Computed values

According to r²SCAN+U, Sr4LaMn5O13 (P2/m) has a field gradient Vzz (La) of 7.46 ×10²¹ V/m², a field gradient's asymmetry (La) of 0.70, a quadrupole coupling size (La) of 37.2 MHz and a highest NQR line (La) of 7.55 MHz.

According to r2SCAN, CaRu2Sn2B (P4/mmm) has a volume of 18.4 Å³/atom.

At the r²SCAN+U level, Ba2V2F11 (P32) shows a formation energy of -3.52 eV/atom.

At the r2SCAN level, TcO2F (Imma) shows a permittivity at 633 nm (ε1) of -3.9 and a permittivity at 633 nm (ε2) of 3.1.

According to r2SCAN, BaLa2NbN4 (Cmcm) has a width of hyperbolic range of 0.00 eV and a mean interband ε2 from 800 to 2500 nm of 6.6.

At the r2SCAN level, Ca5Al9 (R-3m) shows a mean Bader basin volume (Ca) of 15.3 Å³ and a mean Bader basin volume (Al) of 26.5 Å³.

According to HSE06, C19H10BrCl3O (P-1) has a calculated least direct gap of 3.13 eV and a calculated band gap with spin-orbit coupling of 2.99 eV.

According to r2SCAN, Pd8Ge2Sb (C2/m) has a nearest neighbours (Pd–Ge) of 2.45 Å and a nearest neighbours (Pd–Sb) of 2.66 Å.

According to r2SCAN, Y7Ni5In6Ge3 (P-6) has a shear modulus of 47.8 GPa, a Young's modulus of 121 GPa, a Poisson ratio of 0.27, a density of 6.98 g/cm³, a hydrostatic bulk modulus of 87.8 GPa and a universal anisotropy index of 0.46.

At the r2SCAN level, MgAg3Zn2 (Cmmm) shows a nearest neighbours (Ag–Zn) of 2.70 Å and a nearest neighbours (Mg–Ag) of 2.77 Å.

At the r²SCAN+rVV10 level, CaBi2Sb (P4/mmm) shows a mean Bader basin volume (Ca) of 15.1 Å³, a mean Bader basin volume (Bi) of 33.3 Å³ and a mean Bader basin volume (Sb) of 35.3 Å³.

At the r²SCAN shifted to the HSE06 gap level, Cs2Rb3NpO6 (C2/m) shows a refractive index at long wavelengths of 1.81, an electronic permittivity of 3.26, a refractive index at 589 nm of 1.85, a birefringence at long wavelengths of 0.008, a birefringence at 589 nm of 0.009 and a Abbe number of 25.

According to r²SCAN+rVV10, CsHoHgTe3 (Cmcm) has a distance to the next valence band of 0.11 eV.

At the r2SCAN level, LaMgPd5P2 (P4/mmm) shows an interband ε2 (3 eV) of 10 and an interband ε2 (5 eV) of 6.2.

According to r2SCAN, Ba2Sr6PdPt (Fm-3m) has a formation energy of -0.35 eV/atom.

At the r²SCAN+U level, KPb2UCl8 (P2/m) shows a site moments (U) of 2.72 μB.

At the r²SCAN+rVV10 level, KPbBiBr6 (P-31c) shows a mean Bader charge (K) of 0.86 e, a mean Bader charge (Pb) of 1.21 e, a mean Bader charge (Bi) of 1.54 e and a mean Bader charge (Br) of -0.60 e.

According to r2SCAN, TiNb14Ir (Cmmm) has a volume of 17.6 Å³/atom.

At the r²SCAN+U level, Sr2MnCrO6 (Fm-3m) shows a mean Bader charge (Sr) of 1.62 e, a mean Bader charge (Mn) of 2.02 e, a mean Bader charge (Cr) of 2.05 e and a mean Bader charge (O) of -1.22 e.

At the r²SCAN+U+rVV10 level, Rb2MnGeCl6 (Fm-3m) shows a distance to the next valence band of its spin of 0.50 eV.

At the r²SCAN+rVV10 level, Pt2SbTe (R3m) shows a resistivity times mean free path along worst axis of 19.4 ×10⁻¹⁶ Ω m².

At the r²SCAN+rVV10 level, Cs2RbK3H6 (C2/m) shows a calculated band gap of 2.96 eV.

According to r2SCAN, MnFeB3 (Cmcm) has a calculated band gap of 0.00 eV.

According to r2SCAN, Ca3Mg4Si4 (Immm) has a colour CIELAB (L*) of 78, a colour CIELAB (a*) of -2, a colour CIELAB (b*) of -5 and a colour CIELAB (C*) of 6.